First-principles data

Task: estimate the LAK on r2SCAN geometries result for a Zn atom (bonded to 3 O and 1 H; to 3 O without the defect; 1.74 Å from the defect) at interstitial H (charge -1; as H on metal; nearest metals Ga at 1.6 Å, Zn at 1.7 Å, Zn at 2.8 Å, Ga at 3.1 Å and Zn at 3.4 Å) in gallium zinc oxide (amorphous, 1 Ga per 2 Zn) (remark: such values missed their lab check; a learned potential made the glass; usually not the lowest form at this charge; includes a lasting rearrangement of the glass).
Answer: ⁶⁷Zn C_Q -24.8 MHz

Task: estimate the ωB97M-V/SMD//B3LYP-D4 result for the formation of P(O)(OH)2(OGe(OH)2(GeH3)) and GeH3(OH) from H3PO4 and Ge(OH)2(GeH3)(OGeH3) in water (undissociated species, c = 1 mol/L, pure H2O as implicit solvent only) (remark: checked against only a few measurements).
Answer: reaction Gibbs energy ΔrG at 25 °C -12.7 kJ mol⁻¹ and reaction electronic energy -19.9 kJ mol⁻¹

Q: What does rev-vdW-DF2 give for N-terminated ε-TaN(10-11) with In in place of one N atom 4.8 Å below the surface (remark: this method missed its lab check on pure metals; metastable, as a structure with a displaced host atom lies over 1 eV lower)?
A: The substitutional formation energy of In on the N site, referenced to InH3(g) − 3/2 H2 for In and NH3(g) − 3/2 H2 for N is 8.65 eV.

Task: estimate the r2SCAN with HSE06 band edges + a polaron self-interaction correction result for Sc on Mg's site in MgZn7Se8 in F-43m (an ordered alloy, in the growth that favours it most, with chemical potentials relative to the elements of -2.4 eV for Sc and -1.24 eV for Mg) (remark: not checked against measurements).
Answer: defect formation energy at the valence band maximum (q = 0) 1.65 eV

Task: estimate the rev-vdW-DF2 result for solid Ir(cod)(C5H5) (molecular solid, P21/c, 4 f.u. per primitive cell, assumed isostructural with the cobalt analogue) (remark: this method missed its lab check on differences between like compounds; probably too high, as the crystal has no thermal expansion or disorder).
Answer: entropy change from crystal to vapour at 298 K and a pressure of 1 bar 208 J/(mol K)

Q: What does TASK give for a Ga vacancy with added 3 H near the interface of Si3N4 on the polar faces of Al0.25Ga0.75N (3.2 Å deep in Al0.25Ga0.75N, measured from interface 1, its cation face (0001) adjoining Si3N4) (remark: one site in one model; the same calculation in HSE06 missed its lab check)?
A: The Et − Ev (+1/0), Al0.25Ga0.75N is 0.15 eV.

Q: What does PW6B95-D3(BJ)//ωB97X-D3(BJ) give for the post-reaction complex of the ligand exchange SiF4 + AlI3 → SiF3I + AlFI2 in the gas phase (total electron spin 0) (remark: not checked against measurements)?
A: The relative enthalpy ΔH at 298 K (isolated reactants taken as zero) is 9.9 kJ mol⁻¹.

Task: estimate the r2SCAN meta-GGA result for InAs in F-43m (sheared along [1-10] on (110), cell otherwise free to relax).
Answer: deformation energy (1.4% strain in shear) 0.3 meV/atom, deformation energy (3.5% strain in shear) 2.0 meV/atom, deformation energy (7% strain in shear) 8.1 meV/atom, deformation energy (10.5% strain in shear) 18.1 meV/atom, deformation energy (14% strain in shear) 31.7 meV/atom and deformation energy (17.5% strain in shear) 48.8 meV/atom